Computed values

compound	case	functional	remark	Si 2p3/2 binding energy shift relative to Si bonded to 2 F in gas-phase SiF₂ [eV]
α-quartz SiO2(0001) with 9.7 geminal silanols per nm²	Si atom (bonded to 2 F, and to O of the surface) of intact adsorbed SiF2, coverage 0.70 per nm²	PBEsol ΔSCF on r2SCAN+rVV10 geometries	not checked against measurements	-2.23